Simulation summary

formula; space group; case; theory; result
orthorhombic La1 Ni1 O3; Imma; -; PBEsol; "electronic DOS in a window of about ±0.4 eV centered on the Fermi energy 0.408 states/eV per atom; maximum local spin moment 0.000 Bohr magnetons"
C15 TiCo2; Fd-3m; Pt_Co defect, 1 in every 16 substituted; HSE06; electronic DOS in a window of about ±0.4 eV centered on the Fermi energy 0.887 states/eV per atom